Computed values

C16H15N3OS in P-1 was studied in r2SCAN+rVV10 shifted to the HSE06 gap, where its direct absorption onset at α = 1 μm⁻¹ equals 4.51 eV, its theoretical onset–gap separation (E_onset − E_gap) equals 0.06 eV, its direct absorption onset at α = 10 μm⁻¹ equals 4.76 eV, its linear absorption coefficient (direct transitions, 589 nm) equals 0.00 per μm and its ideal PCE at 0.5 μm absorber thickness (direct transitions only) equals 0.0 %.
Within r2SCAN shifted to the HSE06 gap, Li6H5F in C2/m is found to have a direct absorption onset at α = 1 μm⁻¹ of 5.11 eV, a theoretical onset–gap separation (E_onset − E_gap) of 0.15 eV, a direct absorption onset at α = 10 μm⁻¹ of 5.46 eV, a linear absorption coefficient (direct transitions, 589 nm) of 0.00 per μm and an ideal PCE at 0.5 μm absorber thickness (direct transitions only) of 0.0 %.
Within r2SCAN+rVV10 shifted to the HSE06 gap, C8H12Ag2FeN4O2S2 in P21/c is found to have a direct absorption onset at α = 1 μm⁻¹ of 3.27 eV, a theoretical onset–gap separation (E_onset − E_gap) of 0.11 eV, a direct absorption onset at α = 10 μm⁻¹ of 3.56 eV, a linear absorption coefficient (direct transitions, 589 nm) of 0.00 per μm and an ideal PCE at 0.5 μm absorber thickness (direct transitions only) of 2.4 %.
monoclinic Cs2S4SrZn2 in No. 12 was studied in r2SCAN+rVV10 shifted to the HSE06 gap, where its direct absorption onset at α = 1 μm⁻¹ equals 3.69 eV, its theoretical onset–gap separation (E_onset − E_gap) equals 0.21 eV, its direct absorption onset at α = 10 μm⁻¹ equals 4.55 eV, its linear absorption coefficient (direct transitions, 589 nm) equals 0.00 per μm and its ideal PCE at 0.5 μm absorber thickness (direct transitions only) equals 0.7 %.
Within r2SCAN shifted to the HSE06 gap, LiCaMoO4Cl in P21/m is found to have a direct absorption onset at α = 1 μm⁻¹ of 5.78 eV, a theoretical onset–gap separation (E_onset − E_gap) of 0.16 eV, a direct absorption onset at α = 10 μm⁻¹ of 5.98 eV, a linear absorption coefficient (direct transitions, 589 nm) of 0.00 per μm and an ideal PCE at 0.5 μm absorber thickness (direct transitions only) of 0.0 %.
Within r2SCAN shifted to the HSE06 gap, rhombohedral Cs2KNp3O12 in No. 166 is found to have a direct absorption onset at α = 1 μm⁻¹ of 3.20 eV, a theoretical onset–gap separation (E_onset − E_gap) of 0.45 eV, a direct absorption onset at α = 10 μm⁻¹ of 3.37 eV, a linear absorption coefficient (direct transitions, 589 nm) of 0.00 per μm and an ideal PCE at 0.5 μm absorber thickness (direct transitions only) of 3.3 %.
trigonal MgO9Sb2Sr3 in No. 164 was studied in r2SCAN shifted to the HSE06 gap, where its direct absorption onset at α = 1 μm⁻¹ equals 3.91 eV, its theoretical onset–gap separation (E_onset − E_gap) equals 0.92 eV, its direct absorption onset at α = 10 μm⁻¹ equals 5.18 eV, its linear absorption coefficient (direct transitions, 589 nm) equals 0.00 per μm and its ideal PCE at 0.5 μm absorber thickness (direct transitions only) equals 0.5 %.
Within r2SCAN shifted to the HSE06 gap, tetragonal Ag5F8La in No. 119 is found to have a direct absorption onset at α = 1 μm⁻¹ of 3.22 eV, a theoretical onset–gap separation (E_onset − E_gap) of 0.56 eV, a direct absorption onset at α = 10 μm⁻¹ of 4.43 eV, a linear absorption coefficient (direct transitions, 589 nm) of 0.00 per μm and an ideal PCE at 0.5 μm absorber thickness (direct transitions only) of 2.7 %.
SrZnCr2O8 in R-3 was studied in r2SCAN shifted to the HSE06 gap, where its direct absorption onset at α = 1 μm⁻¹ equals 4.09 eV, its theoretical onset–gap separation (E_onset − E_gap) equals 0.04 eV, its direct absorption onset at α = 10 μm⁻¹ equals 4.10 eV, its linear absorption coefficient (direct transitions, 589 nm) equals 0.00 per μm and its ideal PCE at 0.5 μm absorber thickness (direct transitions only) equals 0.0 %.
CsU2O6 in Imma was studied in r2SCAN+U shifted to the HSE06 gap, where its direct absorption onset at α = 1 μm⁻¹ equals 2.88 eV, its theoretical onset–gap separation (E_onset − E_gap) equals 0.01 eV, its direct absorption onset at α = 10 μm⁻¹ equals 4.52 eV, its linear absorption coefficient (direct transitions, 589 nm) equals 0.00 per μm and its ideal PCE at 0.5 μm absorber thickness (direct transitions only) equals 1.6 %.
rhombohedral Ag2Br6CaMn in No. 148 was studied in r2SCAN+U+rVV10 shifted to the HSE06 gap, where its direct absorption onset at α = 1 μm⁻¹ equals 4.56 eV, its theoretical onset–gap separation (E_onset − E_gap) equals 0.52 eV, its direct absorption onset at α = 10 μm⁻¹ equals 5.17 eV, its linear absorption coefficient (direct transitions, 589 nm) equals 0.00 per μm and its ideal PCE at 0.5 μm absorber thickness (direct transitions only) equals 0.0 %.
C20H12CuN2O4 in C2/c was studied in r2SCAN+rVV10 shifted to the HSE06 gap, where its direct absorption onset at α = 1 μm⁻¹ equals 3.78 eV, its theoretical onset–gap separation (E_onset − E_gap) equals 0.34 eV, its direct absorption onset at α = 10 μm⁻¹ equals 4.52 eV, its linear absorption coefficient (direct transitions, 589 nm) equals 0.00 per μm and its ideal PCE at 0.5 μm absorber thickness (direct transitions only) equals 0.3 %.
Within r2SCAN shifted to the HSE06 gap, ZnSb2O6 in P42/mnm is found to have a direct absorption onset at α = 1 μm⁻¹ of 3.55 eV, a theoretical onset–gap separation (E_onset − E_gap) of 0.79 eV, a direct absorption onset at α = 10 μm⁻¹ of 4.66 eV, a linear absorption coefficient (direct transitions, 589 nm) of 0.00 per μm and an ideal PCE at 0.5 μm absorber thickness (direct transitions only) of 1.1 %.
orthorhombic O3Rb3Tc in No. 63 was studied in r2SCAN shifted to the HSE06 gap, where its direct absorption onset at α = 1 μm⁻¹ equals 3.10 eV, its theoretical onset–gap separation (E_onset − E_gap) equals 0.03 eV, its direct absorption onset at α = 10 μm⁻¹ equals 3.99 eV, its linear absorption coefficient (direct transitions, 589 nm) equals 0.00 per μm and its ideal PCE at 0.5 μm absorber thickness (direct transitions only) equals 2.6 %.
Within r2SCAN shifted to the HSE06 gap, triclinic Hf2N2O in No. 1 is found to have a direct absorption onset at α = 1 μm⁻¹ of 3.69 eV, a theoretical onset–gap separation (E_onset − E_gap) of 0.61 eV, a direct absorption onset at α = 10 μm⁻¹ of 4.15 eV, a linear absorption coefficient (direct transitions, 589 nm) of 0.00 per μm and an ideal PCE at 0.5 μm absorber thickness (direct transitions only) of 1.0 %.
orthorhombic CH2ClI in No. 33 was studied in r2SCAN+rVV10 shifted to the HSE06 gap, where its direct absorption onset at α = 1 μm⁻¹ equals 4.82 eV, its theoretical onset–gap separation (E_onset − E_gap) equals 0.12 eV, its direct absorption onset at α = 10 μm⁻¹ equals 4.95 eV, its linear absorption coefficient (direct transitions, 589 nm) equals 0.00 per μm and its ideal PCE at 0.5 μm absorber thickness (direct transitions only) equals 0.0 %.
orthorhombic Cl7Mg2Tl3 in No. 65 was studied in r2SCAN+rVV10 shifted to the HSE06 gap, where its direct absorption onset at α = 1 μm⁻¹ equals 4.71 eV, its theoretical onset–gap separation (E_onset − E_gap) equals 0.22 eV, its direct absorption onset at α = 10 μm⁻¹ equals 5.21 eV, its linear absorption coefficient (direct transitions, 589 nm) equals 0.00 per μm and its ideal PCE at 0.5 μm absorber thickness (direct transitions only) equals 0.0 %.
Within r2SCAN shifted to the HSE06 gap, tetragonal ordered Hf0.5Ti0.5O2 in No. 119 is found to have a direct absorption onset at α = 1 μm⁻¹ of 4.06 eV, a theoretical onset–gap separation (E_onset − E_gap) of 0.30 eV, a direct absorption onset at α = 10 μm⁻¹ of 4.24 eV, a linear absorption coefficient (direct transitions, 589 nm) of 0.00 per μm and an ideal PCE at 0.5 μm absorber thickness (direct transitions only) of 0.0 %.
Within r2SCAN shifted to the HSE06 gap, triclinic GeO2 in No. 1 is found to have a direct absorption onset at α = 1 μm⁻¹ of 5.78 eV, a theoretical onset–gap separation (E_onset − E_gap) of 0.48 eV, a direct absorption onset at α = 10 μm⁻¹ of 6.30 eV, a linear absorption coefficient (direct transitions, 589 nm) of 0.00 per μm and an ideal PCE at 0.5 μm absorber thickness (direct transitions only) of 0.0 %.
Within r2SCAN+rVV10 shifted to the HSE06 gap, P4O6S in P21/c is found to have a direct absorption onset at α = 1 μm⁻¹ of 4.82 eV, a theoretical onset–gap separation (E_onset − E_gap) of 0.22 eV, a direct absorption onset at α = 10 μm⁻¹ of 5.02 eV, a linear absorption coefficient (direct transitions, 589 nm) of 0.00 per μm and an ideal PCE at 0.5 μm absorber thickness (direct transitions only) of 0.0 %.
tetragonal Cs2MgS4Sn in No. 82 was studied in r2SCAN+rVV10 shifted to the HSE06 gap, where its direct absorption onset at α = 1 μm⁻¹ equals 3.67 eV, its theoretical onset–gap separation (E_onset − E_gap) equals 0.03 eV, its direct absorption onset at α = 10 μm⁻¹ equals 4.03 eV, its linear absorption coefficient (direct transitions, 589 nm) equals 0.00 per μm and its ideal PCE at 0.5 μm absorber thickness (direct transitions only) equals 0.6 %.
Within r2SCAN shifted to the HSE06 gap, monoclinic HoO7Si2Tb in No. 5 (remark: 4f levels left out) is found to have a direct absorption onset at α = 1 μm⁻¹ of 7.23 eV, a theoretical onset–gap separation (E_onset − E_gap) of 0.71 eV, a direct absorption onset at α = 10 μm⁻¹ of 7.71 eV, a linear absorption coefficient (direct transitions, 589 nm) of 0.00 per μm and an ideal PCE at 0.5 μm absorber thickness (direct transitions only) of 0.0 %.
triclinic BaNbO6SrY in No. 2 was studied in r2SCAN shifted to the HSE06 gap, where its direct absorption onset at α = 1 μm⁻¹ equals 4.92 eV, its theoretical onset–gap separation (E_onset − E_gap) equals 0.20 eV, its direct absorption onset at α = 10 μm⁻¹ equals 5.10 eV, its linear absorption coefficient (direct transitions, 589 nm) equals 0.00 per μm and its ideal PCE at 0.5 μm absorber thickness (direct transitions only) equals 0.0 %.
Within r2SCAN shifted to the HSE06 gap, orthorhombic F7KTl2 in No. 65 is found to have a direct absorption onset at α = 1 μm⁻¹ of 4.54 eV, a theoretical onset–gap separation (E_onset − E_gap) of 0.59 eV, a direct absorption onset at α = 10 μm⁻¹ of 5.25 eV, a linear absorption coefficient (direct transitions, 589 nm) of 0.00 per μm and an ideal PCE at 0.5 μm absorber thickness (direct transitions only) of 0.0 %.
rhombohedral Cl9CsMn3Tl2 in No. 166 was studied in r2SCAN+U+rVV10 shifted to the HSE06 gap, where its direct absorption onset at α = 1 μm⁻¹ equals 4.99 eV, its theoretical onset–gap separation (E_onset − E_gap) equals 0.32 eV, its direct absorption onset at α = 10 μm⁻¹ equals 5.49 eV, its linear absorption coefficient (direct transitions, 589 nm) equals 0.00 per μm and its ideal PCE at 0.5 μm absorber thickness (direct transitions only) equals 0.0 %.
Within r2SCAN shifted to the HSE06 gap, monoclinic B10GdLa2O19 in No. 5 is found to have a direct absorption onset at α = 1 μm⁻¹ of 3.75 eV, a theoretical onset–gap separation (E_onset − E_gap) of 1.02 eV, a direct absorption onset at α = 10 μm⁻¹ of 7.28 eV, a linear absorption coefficient (direct transitions, 589 nm) of 0.00 per μm and an ideal PCE at 0.5 μm absorber thickness (direct transitions only) of 0.3 %.
Ba3CdPu2O9 in P-3m1 was studied in r2SCAN shifted to the HSE06 gap, where its direct absorption onset at α = 1 μm⁻¹ equals 3.07 eV, its theoretical onset–gap separation (E_onset − E_gap) equals 0.04 eV, its direct absorption onset at α = 10 μm⁻¹ equals 3.90 eV, its linear absorption coefficient (direct transitions, 589 nm) equals 0.00 per μm and its ideal PCE at 0.5 μm absorber thickness (direct transitions only) equals 2.3 %.
Within r2SCAN+rVV10 shifted to the HSE06 gap, orthorhombic AuO4S in No. 61 is found to have a direct absorption onset at α = 1 μm⁻¹ of 3.12 eV, a theoretical onset–gap separation (E_onset − E_gap) of 0.00 eV, a direct absorption onset at α = 10 μm⁻¹ of 3.13 eV, a linear absorption coefficient (direct transitions, 589 nm) of 0.00 per μm and an ideal PCE at 0.5 μm absorber thickness (direct transitions only) of 3.3 %.
RaMnO2Br in Cmcm was studied in r2SCAN+U shifted to the HSE06 gap, where its direct absorption onset at α = 1 μm⁻¹ equals 5.04 eV, its theoretical onset–gap separation (E_onset − E_gap) equals 0.44 eV, its direct absorption onset at α = 10 μm⁻¹ equals 5.34 eV, its linear absorption coefficient (direct transitions, 589 nm) equals 0.00 per μm and its ideal PCE at 0.5 μm absorber thickness (direct transitions only) equals 0.0 %.
Within r2SCAN+U shifted to the HSE06 gap, Li2NiTiO4 in P2/m is found to have a direct absorption onset at α = 1 μm⁻¹ of 3.97 eV, a theoretical onset–gap separation (E_onset − E_gap) of 0.82 eV, a direct absorption onset at α = 10 μm⁻¹ of 4.11 eV, a linear absorption coefficient (direct transitions, 589 nm) of 0.00 per μm and an ideal PCE at 0.5 μm absorber thickness (direct transitions only) of 0.7 %.
CsMgInCl6 in P312 was studied in r2SCAN+rVV10 shifted to the HSE06 gap, where its direct absorption onset at α = 1 μm⁻¹ equals 5.41 eV, its theoretical onset–gap separation (E_onset − E_gap) equals 0.05 eV, its direct absorption onset at α = 10 μm⁻¹ equals 5.69 eV, its linear absorption coefficient (direct transitions, 589 nm) equals 0.00 per μm and its ideal PCE at 0.5 μm absorber thickness (direct transitions only) equals 0.0 %.
Within r2SCAN+rVV10 shifted to the HSE06 gap, CaErInCl6 in P-31c (remark: 4f levels left out) is found to have a direct absorption onset at α = 1 μm⁻¹ of 4.74 eV, a theoretical onset–gap separation (E_onset − E_gap) of 0.20 eV, a direct absorption onset at α = 10 μm⁻¹ of 4.84 eV, a linear absorption coefficient (direct transitions, 589 nm) of 0.00 per μm and an ideal PCE at 0.5 μm absorber thickness (direct transitions only) of 0.0 %.